- Ti4VPd [C2/m], neutral V vacancy, V-rich: DFT (r2SCAN) unrelaxed formation energy 2.09 eV, change of net moment 3.9 μB
- Cu2MgSiSe3S [No. 8], copper-site vacancy: hybrid DFT (HSE06) transition level above valence band (0/-1) 0.14 eV, transition level below conduction band (0/-1) 2.08 eV